Simulation summary

[r2SCAN+rVV10] Cl-covered Pd(100) at a coverage of 3.3 Cl atoms/nm², starting from the clean surface, cell area 1.21 nm² (remark: from a provisional projection; its electronic state is in doubt; r2SCAN+rVV10's magnetism here may be an artefact): arithmetic mean of the Cl-Pd ICOHP over added Cl atoms bonded to 4 Pd = -1.31 eV, ICOBI-derived mean bond order of Cl–Pd bonds formed by added Cl having 4 Pd in the first coordination shell = 0.19